First-principles data

r2SCAN+rVV10 predicts that a dilute solid solution of palladium in NiAs-type ScTe [P6$_{3}$/mmc, no. 194] (remark: it replaces Te) has a heat of solution ΔH$_{sol}$ at the solubility limit of 0.99 eV and a volume change of -3.9 Å³ per solute atom.
DFT-r2SCAN predicts that a dilute Co solute in ZrCu2Zn [Fm-3m] (remark: it replaces Cu) has a heat of solution ΔH$_{sol}$ at the solubility limit of 0.24 eV, a volume change of -0.3 Å³ per solute atom and a solute magnetic moment of 1.7 μB.
DFT-r2SCAN gives a dilute solid solution of arsenic in Chevrel-phase SrMo$_{6}$S$_{8}$ (remark: it replaces S) a heat of solution ΔH$_{sol}$ at the solubility limit of 0.60 eV and a volume change of -1.8 Å³ per solute atom.
DFT-r2SCAN gives a dilute solid solution of zirconium in yttrium rhodium silicide (Y$_{2}$RhSi$_{2}$) [C2/m, no. 12] (remark: it replaces Y) a heat of solution ΔH$_{sol}$ at the solubility limit of 0.31 eV, a volume change of -7.3 Å³ per solute atom and a solute magnetic moment of 0.1 μB.
DFT-r2SCAN predicts that a dilute solid solution of silicon in zirconium telluride (Zr$_{3}$Te) [I-4, no. 82] (remark: it replaces Te) has a heat of solution ΔH$_{sol}$ at the solubility limit of 0.04 eV and a volume change of -8.1 Å³ per solute atom.
DFT-r2SCAN predicts that the dilute point defect $\mathrm{B_{Si}}$ in ordered TiGe$_{0.25}$Si$_{0.75}$ [P2$_{1}$/m, no. 11] has a heat of solution ΔH$_{sol}$ at the solubility limit of 1.29 eV and a volume change of -8.3 Å³ per solute atom.
r2SCAN+rVV10 predicts that a dilute solid solution of nickel in lanthanum scandium antimonide (LaScSb) [I4/mmm, no. 139] (remark: it replaces Sb) has a heat of solution ΔH$_{sol}$ at the solubility limit of 0.88 eV and a volume change of -11.2 Å³ per solute atom.
DFT-r2SCAN gives a dilute solid solution of scandium in titanium silicide (TiSi) [Cmcm, no. 63] (remark: it replaces Ti) a heat of solution ΔH$_{sol}$ at the solubility limit of 0.29 eV and a volume change of 5.5 Å³ per solute atom.
DFT-r2SCAN predicts that a dilute Cu solute in NbS [P-6m2] (remark: it replaces S) has a heat of solution ΔH$_{sol}$ at the solubility limit of -0.42 eV and a volume change of -0.2 Å³ per solute atom.
DFT-r2SCAN predicts that a dilute solid solution of hafnium in CoRu$_{7}$ intermetallic [P-6m2, no. 187] (remark: it replaces Ru) has a heat of solution ΔH$_{sol}$ at the solubility limit of 0.76 eV and a volume change of 6.4 Å³ per solute atom.
DFT-r2SCAN gives a dilute solid solution of copper in scandium niobium boride (ScNbB$_{4}$) [Immm, no. 71] (remark: it replaces Sc) a heat of solution ΔH$_{sol}$ at the solubility limit of 1.49 eV and a volume change of -2.3 Å³ per solute atom.
DFT-r2SCAN predicts that a dilute P solute in FePd2Se2 [Ibam] (remark: it replaces Se) has a heat of solution ΔH$_{sol}$ at the solubility limit of 0.87 eV and a volume change of -3.9 Å³ per solute atom.